Calculations on orthorhombic Rh$_5$Ag$_3$ [Pmm2, #25] with MACE-MPA-0 (machine-learned potential) yield a polycrystalline shear modulus in the Voigt-Reuss-Hill approximation of 52.52 GPa, an E$_{VRH}$ of 140.6 GPa, a ν$_{VRH}$ of 0.338, a longitudinal wave speed c$_L$ in a polycrystal of 4.370 km/s, a polycrystalline shear wave velocity of 2.160 km/s and a Debye temperature from elastic constants of 289.8 K.
Calculations on tetragonal Fe$_2$WCSn [P4/mmm, #123] with mBEEF yield a D(E) averaged from about 0.2 eV below to about 0.2 eV above E$_F$ of 0.557 states/eV per atom, a spin polarisation in the vicinity of the Fermi level of -61.36 % and a maximum spin magnetic moment on a single atom of 2.156 μB.
Calculations on monoclinic SrCaIr$_2$O$_6$ [C2/m, #12] with GGA-PBEsol (remark: doubtful) yield a volume per atom of 11.6 Å3/atom.
Calculations on hexagonal WMo$_3$Se$_8$ [P-6m2, #187] ((0001) in-plane biaxial strain of -1%) with HSE06+D3 yield an a of 3.231 Å, a lattice parameter c of 26.31 Å, a density ρ of 7.705 g/cm³, a mean nearest-neighbour (NN) spacing of 2.502 Å, a shortest center-to-vertex distance in the Mo coordination polyhedron of 2.500 Å and a longest Mo bond length in the first coordination shell of 2.500 Å.
In the lab, CdSe (phase not stated) shows a band gap of 1.74 eV (bulk material). Calculations on tetragonal CdSe [P4$_2$/mnm, #136] with HSE06 hybrid DFT yield a theoretical E$_g$ of 1.67 eV.
With MS1, we obtain for tetragonal CuCdGe$_2$As$_4$ [I-4, #82] ((001) in-plane biaxial strain of +2.4%) (remark: doubtful: the average over energy may be far from the value at the Fermi level itself, and can even change the other way) a D(E) averaged from about 0.2 eV below to about 0.2 eV above E$_F$ of 0.471 states/eV per atom.
Calculations on NbV5 [P-3m1] (+2% uniaxial strain along [0001]) with HSE06 hybrid DFT yield a D(E) averaged from about 0.2 eV below to about 0.2 eV above E$_F$ of 1.130 states/eV per atom.
With GGA-PBEsol, we obtain for tetragonal CsBe$_4$Bi$_3$ [P4/mmm, #123] (remark: without LO-TO splitting) a highest phonon wavenumber at q = 0 (without LO–TO splitting) of 426 1/cm.